First-principles data

Within DFT-r2SCAN, Y3CuS6 [P-1, triclinic] is found to have a formation energy per atom of -1.8 eV per atom.
Within PET-OMat-S (machine-learned potential), LaAg5 [P6/mmm, hexagonal] is found to have a formation energy per atom of -0.2 eV per atom.
Na4BaBi2 [R-3m, rhombohedral] was studied in DFT-HSE06, where its formation energy per atom equals -0.6 eV per atom.
Nb5Pt3 [Cmmm, orthorhombic] was studied in DFT (LDA) (remark: doubtful: it includes the strain energy of another functional's geometry), where its formation energy per atom equals -0.5 eV per atom.
Within DFT-r2SCAN, CaMg3 [P6_3/mmc, hexagonal] is found to have a formation energy per atom of 0.0 eV per atom.
Within vdW-DF2, CsRb3Ca4As2Sb2 [I4mm, tetragonal] is found to have a formation energy per atom of -0.9 eV per atom.
TiTa2Mo [P4/mmm, tetragonal] was studied in PET-MAD-S 1.6 (machine-learned potential), where its formation energy per atom equals -0.1 eV per atom.
Within MACE-MPA-0 (machine-learned potential), KTiO3 [C2/m, monoclinic] is found to have a formation energy per atom of -2.4 eV per atom.
LiGaS2 (lithium gallium disulfide) [I-42d, tetragonal] was studied in r2SCAN+rVV10, where its formation energy per atom equals -1.2 eV per atom.
Within DFT-r2SCAN, Sc3TiN4 [Cmmm, orthorhombic] is found to have a formation energy per atom of -2.1 eV per atom.
Zr2TaNb5O12 [P1, triclinic] was studied in MACE-MPA-0+D3(BJ) (machine-learned potential), where its formation energy per atom equals -2.7 eV per atom.
Y2PdGe [Amm2, orthorhombic] was studied in DFT-HSE06, where its formation energy per atom equals -1.1 eV per atom.